{"formula": "In3Ga8Sn", "sg": "P3m1", "xc": "DFT (r2SCAN)", "ρλ along the worst axis [×10⁻¹⁶ Ω m²]": 10.0}
{"formula": "ScZrP", "sg": "Pnma", "xc": "DFT (r2SCAN)", "ρλ along the worst axis [×10⁻¹⁶ Ω m²]": 31.0, "current spin polarisation P [%]": 11}
{"formula": "TiTa2Al", "sg": "P4/mmm", "xc": "DFT (r2SCAN)", "ρλ along the worst axis [×10⁻¹⁶ Ω m²]": 12.4}
{"formula": "SrPd4Bi2", "sg": "P42/mnm", "xc": "DFT (r2SCAN)", "ρλ along the worst axis [×10⁻¹⁶ Ω m²]": 32.2}